Simulation summary

monoclinic AgAl5 (space group P2/m), (001) slab, 20.8 Å film; r²SCAN (remark: doubtful); electronic density of states near the Fermi level (within about 0.2 eV) 0.346 states/eV per atom
cubic Te (space group Pm-3m), (111) slab, 14.5 Å film; GGA-PBEsol (remark: doubtful); electronic density of states near the Fermi level (within about 0.2 eV) 0.522 states/eV per atom
trigonal Al3CoCu (space group P3m1), (11-20) slab, 8.1 Å film; GGA-PBEsol; electronic density of states near the Fermi level (within about 0.2 eV) 0.483 states/eV per atom
MnP-type PW, (100) slab, 8.5 Å film; r²SCAN; electronic density of states near the Fermi level (within about 0.2 eV) 0.507 states/eV per atom
orthorhombic N5NbTi4 (space group Immm); PW91; electronic density of states near the Fermi level (within about 0.2 eV) 0.452 states/eV per atom
tetragonal NbTaW3 (space group I4mm); GGA-PBEsol; electronic density of states near the Fermi level (within about 0.2 eV) 0.508 states/eV per atom
face-centered cubic Pd, (001) slab, 7.9 Å film; GGA-PBE; electronic density of states near the Fermi level (within about 0.2 eV) 2.208 states/eV per atom
3R-NbSe2 (space group R3m), sheet, 3 layers; MS2; electronic density of states near the Fermi level (within about 0.2 eV) 0.846 states/eV per atom
HfZr, thin (11-20)-oriented layer, about 10 Å thick, with Ga for the outermost Hf; AM05; electronic density of states near the Fermi level (within about 0.2 eV) 1.264 states/eV per atom
tetragonal CuO4Sr2 (space group I4/mmm), (001) slab, 18.6 Å film; PBE+D3(BJ) (remark: doubtful); electronic density of states near the Fermi level (within about 0.2 eV) 0.411 states/eV per atom
As2Pt, thin (001)-oriented layer, about 11 Å thick, with P for the outermost As; DFT-LDA; electronic density of states near the Fermi level (within about 0.2 eV) 0.424 states/eV per atom
W5Mo2 (space group C2/m), (110) surface, 12.9 Å film; vdW-DF-C09; electronic density of states near the Fermi level (within about 0.2 eV) 0.680 states/eV per atom